DFT results

GaPtSc (101) [Pnma]; r2SCAN meta-GGA; surface energy σ: 1.40 J m-2
SnPb3AuKRbCs (001) [Pmn21]; r2SCAN+rVV10; surface energy σ: 0.29 J m-2
GaLiS2 (010) [Pna21]; r2SCAN meta-GGA; surface energy σ: 0.53 J m-2
Al6Ca10Si13N30 (001) [P1]; r2SCAN meta-GGA (remark: may be polar); surface energy σ: 1.28 J m-2